Calculated properties

tetragonal Sc5RuAg4 [P4/mmm] by r2SCAN meta-GGA -> second-order elastic constant C11 152 GPa, second-order elastic constant C12 69.2 GPa, second-order elastic constant C13 79.4 GPa, second-order elastic constant C33 125 GPa, second-order elastic constant C44 45.4 GPa, second-order elastic constant C66 38.5 GPa
tetragonal Ni6In2C [P4/mmm] by r2SCAN meta-GGA -> second-order elastic constant C11 287 GPa, second-order elastic constant C12 126 GPa, second-order elastic constant C13 143 GPa, second-order elastic constant C33 211 GPa, second-order elastic constant C44 72.9 GPa, second-order elastic constant C66 64.1 GPa
NbNi2Te2Se [P21/m] by r2SCAN+rVV10 -> second-order elastic constant C46 11.2 GPa
monoclinic CH3NH3AsO2·H2O [P2_1] by r2SCAN+rVV10 -> second-order elastic constant C46 -2.4 GPa
tetragonal SrTa2Nb2O6 [P4/mmm] by r2SCAN meta-GGA -> second-order elastic constant C11 501 GPa, second-order elastic constant C12 106 GPa, second-order elastic constant C13 110 GPa, second-order elastic constant C33 338 GPa, second-order elastic constant C44 93.6 GPa, second-order elastic constant C66 125 GPa
monoclinic Sr2Ir2In3 [C2/m] by r2SCAN meta-GGA -> second-order elastic constant C11 89.4 GPa, second-order elastic constant C12 44.8 GPa, second-order elastic constant C13 40.3 GPa, second-order elastic constant C22 131 GPa, second-order elastic constant C23 85.0 GPa, second-order elastic constant C33 115 GPa
Zr4BN3 [Pm-3m] by r2SCAN meta-GGA -> second-order elastic constant C11 478 GPa, second-order elastic constant C12 113 GPa, second-order elastic constant C44 146 GPa
Ca8RhSn2 [C2/m] by r2SCAN meta-GGA -> second-order elastic constant C44 24.9 GPa, second-order elastic constant C55 13.3 GPa, second-order elastic constant C66 28.2 GPa, second-order elastic constant C15 -5.1 GPa, second-order elastic constant C25 2.9 GPa, second-order elastic constant C35 -5.3 GPa
Pt6Cu5Si [Cmmm] by r2SCAN meta-GGA -> second-order elastic constant C44 98.3 GPa, second-order elastic constant C55 98.8 GPa, second-order elastic constant C66 86.0 GPa
orthorhombic Y3Sc3IrGe2 [Amm2] by r2SCAN meta-GGA -> second-order elastic constant C44 47.0 GPa, second-order elastic constant C55 66.3 GPa, second-order elastic constant C66 66.3 GPa
NH4VO2(HPO4) [Pca21] by r2SCAN+rVV10 -> second-order elastic constant C11 113 GPa, second-order elastic constant C12 25.5 GPa, second-order elastic constant C13 29.9 GPa, second-order elastic constant C22 61.2 GPa, second-order elastic constant C23 16.0 GPa, second-order elastic constant C33 51.6 GPa
monoclinic CrSiF6·4H2O [P2_1/c] by r2SCAN+U+rVV10 -> second-order elastic constant C44 10.9 GPa, second-order elastic constant C55 27.1 GPa, second-order elastic constant C66 16.9 GPa, second-order elastic constant C15 -12.8 GPa, second-order elastic constant C25 -3.9 GPa, second-order elastic constant C35 -11.8 GPa
Ba6SnO2 [C2/m] by r2SCAN+rVV10 (remark: elastically unstable) -> second-order elastic constant C11 32.0 GPa, second-order elastic constant C12 9.1 GPa, second-order elastic constant C13 6.6 GPa, second-order elastic constant C22 33.9 GPa, second-order elastic constant C23 2.5 GPa, second-order elastic constant C33 13.2 GPa
tetragonal VMoRu [P4/nmm] by r2SCAN meta-GGA -> second-order elastic constant C11 446 GPa, second-order elastic constant C12 153 GPa, second-order elastic constant C13 174 GPa, second-order elastic constant C33 399 GPa, second-order elastic constant C44 96.1 GPa, second-order elastic constant C66 111 GPa
Mg(XeF2)2(AsF6)2 [Pbam] by r2SCAN+rVV10 -> second-order elastic constant C11 41.1 GPa, second-order elastic constant C12 9.8 GPa, second-order elastic constant C13 10.1 GPa, second-order elastic constant C22 14.9 GPa, second-order elastic constant C23 10.2 GPa, second-order elastic constant C33 46.3 GPa
triclinic BiV2O6 [P-1] by r2SCAN+U -> second-order elastic constant C44 81.0 GPa, second-order elastic constant C55 62.4 GPa, second-order elastic constant C66 75.7 GPa, second-order elastic constant C14 -1.8 GPa, second-order elastic constant C15 -12.5 GPa, second-order elastic constant C16 11.8 GPa